Calculations on TaSbO5 (No. 15) (T = 300 K) with r²SCAN yield a lattice contribution to the thermal conductivity along a within one grain of size 100 nm of 6.5 W/mK, an intragrain lattice thermal conductivity along b for a grain size of 100 nm of 2.8 W/mK and an intragrain lattice thermal conductivity along c for a grain size of 100 nm of 2.1 W/mK. With r2SCAN+SOC, we obtain for electrons in K2S (Fm-3m) a S (600 K, doping 1e+18 cm⁻³) of -458 uV/K, a S (600 K, doping 1e+19 cm⁻³) of -264 uV/K and a S (600 K, doping 1e+20 cm⁻³) of -100 uV/K.